Task: estimate the r²SCAN+rVV10 result for the etch step (*CH2)2(*O)SiF + HF(g) + NH3(g) → (*CH2)(*O)SiF2 + *CH3 + NH3(g) (HF breaking the Si-C back bond, with NH3 as the proton's relay; CH2 in place of two of the site's O neighbours) on hydroxylated α-cristobalite SiO2(101) with 4.9 single silanols per nm² (surface unit cell of 1.63 nm²) (remark: the saddle covers only a later part of the step).
Answer: Bader charge of the reacting Si atom at the transition state 3.20 e, Bader charge of the reacting C atom at the transition state -1.27 e, Bader charge of the reacting F atom at the transition state -0.88 e and Bader charge of the reacting N atom at the transition state -1.07 e